When intermetallic PtCo2CuAl4 (space group I4/mmm) is calculated with DFT (PBEsol) (remark: doubtful: the cell and its end members may not have kept one structure), the energy of mixing from PtCu3Al4 and PtCo3Al4 in the Im-3m structure is 3.484 meV/atom.